Computed values

monoclinic HfO2 (P21/c), Ta on Hf's site next to interstitial H, in its lowest form at each charge by DD-r2SCAN (remark: the pair may not be bound; not checked against measurements) -> (0/2+) level relative to the valence band maximum 4.10 eV, shift per unit pressure of the (+2/0) defect level measured from the valence band edge, ET − EV 7 meV/GPa, d[EC − ε(+2/0)]/dP 0 meV/GPa